WMo2 (#12), +2% equibiaxial strain in (001); WC; density of states N(E) averaged over approximately EF ± 0.2 eV 0.557 states/eV per atom
BaZrIn6 (#123), under uniaxial strain of +2% in the [001] direction, other dimensions fixed; PBEsol; density of states N(E) averaged over approximately EF ± 0.2 eV 0.477 states/eV per atom; E(ε) − E(0) 1.879 meV per atom; axial stress under uniaxial loading (tensile positive) 1.719 GPa
HfRhSn (#189); r2SCAN; density of states N(E) averaged over approximately EF ± 0.2 eV 0.470 states/eV per atom
Hf4ZrN5 (#166), +3% equibiaxial strain in (010); r2SCAN; density of states N(E) averaged over approximately EF ± 0.2 eV 0.298 states/eV per atom
FeSe, 2D sheet, uniaxially strained by +2% along a shortest lattice vector, transverse dimensions unchanged; PBE (remark: doubtful); density of states N(E) averaged over approximately EF ± 0.2 eV 0.694 states/eV per atom; E(ε) − E(0) 2.089 meV per atom; uniaxial stress (tension positive) 1.051 N/m
AlSn (P3m1); rSCAN; density of states N(E) averaged over approximately EF ± 0.2 eV 0.475 states/eV per atom
Ge3Si2C3 (#6), +0.8% equibiaxial strain in (100); PBEsol; density of states N(E) averaged over approximately EF ± 0.2 eV 0.060 states/eV per atom; E(ε) − E(0) 1.098 meV per atom; mean in-plane normal stress in the tension-positive convention 1.867 GPa
LaY (#187); PBEsol; density of states N(E) averaged over approximately EF ± 0.2 eV 1.835 states/eV per atom; average band velocity magnitude at EF 2.765 10⁵ m/s
B2NSb (#35); PBE+D3(BJ); density of states N(E) averaged over approximately EF ± 0.2 eV 0.236 states/eV per atom; average band velocity magnitude at EF 6.525 10⁵ m/s
Rh2Au2CTe (P4mm); PBEsol (remark: doubtful); density of states N(E) averaged over approximately EF ± 0.2 eV 0.450 states/eV per atom
ScAuGe (#186); PW91 (remark: doubtful); density of states N(E) averaged over approximately EF ± 0.2 eV 0.172 states/eV per atom
Li2PbSn (#123), under uniaxial strain of +3% in the [110] direction, other dimensions fixed; rVV10 (remark: doubtful: the k-mesh, or the interpolation on it, may be too coarse); density of states N(E) averaged over approximately EF ± 0.2 eV 0.402 states/eV per atom; average band velocity magnitude at EF 9.783 10⁵ m/s
Cu3PBi (#25); WC; density of states N(E) averaged over approximately EF ± 0.2 eV 0.369 states/eV per atom
CoPd2NiGe4 (Pm), +1.5% uniaxial strain along [001], other dimensions held; LDA; density of states N(E) averaged over approximately EF ± 0.2 eV 0.321 states/eV per atom; E(ε) − E(0) 2.183 meV per atom; axial stress under uniaxial loading (tensile positive) 3.184 GPa
SrBaRu2O6 (Fm-3m), -4.5% biaxial strain in the (001) plane; PBE; density of states N(E) averaged over approximately EF ± 0.2 eV 0.726 states/eV per atom; E(ε) − E(0) 48.09 meV per atom; mean in-plane normal stress in the tension-positive convention -12.36 GPa
Ru6Ge2Si (#174), +0.5% equibiaxial strain in (0001); r2SCAN; density of states N(E) averaged over approximately EF ± 0.2 eV 0.717 states/eV per atom
2H-NbS2, external pressure of 4 GPa; rev-vdW-DF2; density of states N(E) averaged over approximately EF ± 0.2 eV 0.867 states/eV per atom
InAlSe3 (#194), with the lattice vectors of YAlSe3; LDA (remark: doubtful); density of states N(E) averaged over approximately EF ± 0.2 eV 0.028 states/eV per atom
Co3NiGeSi3 (#146), -1% equibiaxial strain in (0001); revTPSS; density of states N(E) averaged over approximately EF ± 0.2 eV 0.394 states/eV per atom
Li2CuBi (#225); PBE; density of states N(E) averaged over approximately EF ± 0.2 eV 0.343 states/eV per atom; average band velocity magnitude at EF 7.026 10⁵ m/s; elastic modulus C11 44.33 GPa; elastic modulus C12 44.19 GPa; elastic modulus C44 41.71 GPa
Ti3Hf2C2N3 (#160), -2.4% equibiaxial strain in (0001); r2SCAN; density of states N(E) averaged over approximately EF ± 0.2 eV 0.259 states/eV per atom; E(ε) − E(0) 23.60 meV per atom; mean in-plane normal stress in the tension-positive convention -15.15 GPa
GeTaCSn (#25), external pressure of 4.5 GPa; PBEsol; density of states N(E) averaged over approximately EF ± 0.2 eV 0.472 states/eV per atom; average band velocity magnitude at EF 4.832 10⁵ m/s
RuFe6 (#12), under uniaxial strain of +3% in the [010] direction, other dimensions fixed; LDA; density of states N(E) averaged over approximately EF ± 0.2 eV 0.998 states/eV per atom; spin polarization around the Fermi energy 26.60 %; maximum local spin moment 2.355 μB
KB3C5 (Amm2); PBEsol; density of states N(E) averaged over approximately EF ± 0.2 eV 0.184 states/eV per atom